Calculated properties

With r²SCAN+rVV10, we obtain for Zn2GaO3(NO3) (P21/c) a mean atomic volume of 11.4 Å³ per atom.
Calculations on Ga2RuOS2 (Pbcm) with r²SCAN+rVV10 yield a heat of formation of -0.99 eV atom⁻¹.
Calculations on Fe6InO18Rh5 (P3, No. 143) with r²SCAN+U yield a largest local moment of 3.91 Bohr magnetons, a saturation magnetization of 0.00 T and an energy advantage of parallel spin alignment over the best alternative arrangement of -127 meV per magnetic atom.
With r2SCAN, we obtain for CaCuMgSe4V (R3m, No. 160) a ρ of 4.83 g/cm^3, an E_compound − E_competing phases of 112 meV per atom, an E_coh per atom of 4.02 eV atom⁻¹ and an electronic density of states at the Fermi level N(E_F) of 0.40 per eV per atom.
With r2SCAN, we obtain for CuF6Ta (I4/m, No. 87) a net magnetization of 0.00 μ_B/atom.
Calculations on AgAsInO5 (P-1, No. 2) with r²SCAN+rVV10 yield a ρ of 6.20 g/cm^3, an E_compound − E_competing phases of 39 meV per atom and an E_coh per atom of 4.15 eV atom⁻¹.
With r2SCAN, we obtain for Ge3InN3 (P63mc, No. 186) a ρ of 6.37 g/cm^3, an E_compound − E_competing phases of 181 meV per atom, an E_coh per atom of 4.00 eV atom⁻¹ and an electronic density of states at the Fermi level N(E_F) of 0.14 per eV per atom.
Calculations on AlO3Rh (R-3, No. 148) with r2SCAN yield a heat of formation of -2.02 eV atom⁻¹.
With r2SCAN, we obtain for a (10-14)-oriented Ge2In2Li2Sr surface (R-3m, No. 166) a specific surface energy of 0.50 J/m^2.
With r2SCAN, we obtain for AgO3Sb (C2/m, No. 12) a ρ of 6.52 g/cm^3 and an E_coh per atom of 3.93 eV atom⁻¹.
Calculations on CaCu4Mn2O8 (I4/mmm, No. 139) with r²SCAN+U yield a ρ of 4.42 g/cm^3 and an E_compound − E_competing phases of 143 meV per atom.
Calculations on Ba2Sr2BiSbTe (I212121) (light: sun, lifetime: 1, gap: HSE06, bands: semilocal) with HSE06, with r²SCAN's spin-orbit correction yield a calculated absorber band gap in the cell of 1.26 eV.
Calculations on LaSbTe3 (P21/m, No. 11) with r²SCAN+rVV10 yield a ρ of 6.75 g/cm^3, an E_compound − E_competing phases of 99 meV per atom, an E_coh per atom of 3.84 eV atom⁻¹ and an electronic density of states at the Fermi level N(E_F) of 0.22 per eV per atom.
Calculations on CCr2N (C2/m, No. 12) with r2SCAN yield an energy advantage of parallel spin alignment over the best alternative arrangement of -76 meV per magnetic atom.
Calculations on In3P2 (Cm, No. 8) with r²SCAN+rVV10 yield a mean atomic volume of 26.1 Å³ per atom.
Calculations on Cu4GeO4 (P4/mmm, No. 123) with r2SCAN yield a net magnetization of 0.00 μ_B/atom.